DFT results

rev-vdW-DF2 gives Ni/Si-terminated NiSi(010) with one Ni atom 0.1 Å below the surface replaced by Sc (cell edges b₀ < a₀ < c₀, Sc sits off the site in the optimized structure) (remark: this method missed its lab check on pure metals; metastable, as a structure with a displaced host atom lies lower) a substitution energy (Sc taken from solid Sc, Ni returned to ferromagnetic solid Ni) of -0.74 eV and a segregation energy (from the like site 5.0 Å deep, negative if this site is favored) of -2.64 eV.
PBEsol on r2SCAN geometries gives Sb on Nb's site in amorphous Ni60Nb40 (mean over sites) (remark: not checked against measurements; a learned potential made the glass; only 2 sites gave a value) a substitution energy (against bulk Sb and bulk Nb) of -0.10 eV.
r2SCAN+rVV10 on rescaled rev-vdW-DF2 geometries predicts that substitutional Ir at a lattice site 2.3 Å below the stepped Ru(10-15) surface (remark: the same calculation in rev-vdW-DF2 missed its lab check on pure metals) has a substitution energy (Ir taken from solid Ir, Ru returned to solid Ru) of -0.10 eV and a segregation energy (from the like site 3.9 Å deep, negative if this site is favored) of 0.12 eV.
PBEsol on r2SCAN geometries predicts that Y on Ta's site in amorphous Ta50C25N25 (mean over sites) (remark: not checked against measurements; a learned potential made the glass) has a substitution energy (against bulk Y and bulk Ta) of 0.68 eV.
BEEF-vdW on rescaled rev-vdW-DF2 geometries gives Ga substituting for one Si atom at a depth of 2.3 Å in Mo/Si-terminated tetragonal MoSi<sub>2</sub>(110) (remark: the same calculation in rev-vdW-DF2 missed its lab check on pure metals) a substitution energy (Ga taken from gaseous GaH3 minus 3/2 H2, Si returned to solid Si) of -0.56 eV and a segregation energy (from the like site 4.5 Å deep, negative if this site is favored) of 0.09 eV.
RPBE on r2SCAN geometries predicts that Nb substituting for W in amorphous W<sub>2</sub>C (avg. over sites) (remark: not checked against measurements; a learned potential made the glass) has a substitution energy (against bulk Nb and bulk W) of -0.88 eV.
RPBE on rescaled rev-vdW-DF2 geometries predicts that the TiSi(210) slab with one Pt atom substituted at the Ti site 0.4 Å below its Si/Ti-terminated surface (in the b < c < a setting) (remark: the same calculation in rev-vdW-DF2 missed its lab check on pure metals) has a substitution energy (Pt taken from solid Pt, Ti returned to solid Ti) of -0.08 eV and a segregation energy (from the like site 5.1 Å deep, negative if this site is favored) of -1.71 eV.
r2SCAN+rVV10 on rescaled rev-vdW-DF2 geometries predicts that the Sc_Si defect in the topmost plane of the Si-terminated (10-12) surface of NbSi<sub>2</sub> (remark: the same calculation in rev-vdW-DF2 missed its lab check on pure metals) has a substitution energy (Sc taken from solid Sc, Si returned to solid Si) of 0.56 eV and a segregation energy (from the like site 4.1 Å deep, negative if this site is favored) of -0.75 eV.
BEEF-vdW on rescaled rev-vdW-DF2 geometries gives Cu in place of one Si atom 2.6 Å below the Si/Ti-terminated Ti5Si3(0001) surface (remark: the same calculation in rev-vdW-DF2 missed its lab check on pure metals) a substitution energy (Cu taken from solid Cu, Si returned to solid Si) of 1.98 eV and a segregation energy (from the like site 5.1 Å deep, negative if this site is favored) of -0.19 eV.
RPBE on r2SCAN geometries gives Sn on Zr's site in amorphous Cu50Zr50 (mean over sites) (remark: not checked against measurements; a learned potential made the glass; only 1 site gave a value) a substitution energy (against bulk Sn and bulk Zr) of -0.45 eV.
PBEsol on r2SCAN geometries gives Nb on Ta's site in amorphous Ta4N (mean over sites) (remark: not checked against measurements; a learned potential made the glass) a substitution energy (against bulk Nb and bulk Ta) of -0.01 eV.
RPBE on rescaled rev-vdW-DF2 geometries predicts that S in place of one Mo atom 0.7 Å below the Mo(111) surface (S relaxes off the site) (remark: the same calculation in rev-vdW-DF2 missed its lab check on pure metals) has a substitution energy (S taken from gaseous H2S minus H2, Mo returned to solid Mo) of -0.99 eV and a segregation energy (from the like site 5.2 Å deep, negative if this site is favored) of -2.96 eV.
rev-vdW-DF2 predicts that Si-terminated TaSi<sub>2</sub>(10-12) with one Ta atom 0.8 Å below the surface replaced by Nb (remark: this method missed its lab check on pure metals) has a substitution energy (Nb taken from solid Nb, Ta returned to solid Ta) of -0.29 eV and a segregation energy (from the like site 4.2 Å deep, negative if this site is favored) of -0.06 eV.
PBEsol on r2SCAN geometries gives Mg substituting for W in amorphous W<sub>64</sub>B<sub>20</sub>N<sub>16</sub> (avg. over sites) (remark: not checked against measurements; a learned potential made the glass) a substitution energy (against bulk Mg and bulk W) of 0.93 eV.
r2SCAN meta-GGA gives Hf substituting for Cu in amorphous Cu<sub>50</sub>Ta<sub>50</sub> (avg. over sites) (remark: not checked against measurements; a learned potential made the glass; only 2 sites gave a value) a substitution energy (against bulk Hf and bulk Cu) of 0.60 eV.
RPBE on rescaled rev-vdW-DF2 geometries gives substitutional Pd at a site 4.4 Å below the W(110) surface (remark: the same calculation in rev-vdW-DF2 missed its lab check on pure metals) a substitution energy (Pd taken from solid Pd, W returned to solid W) of 1.25 eV.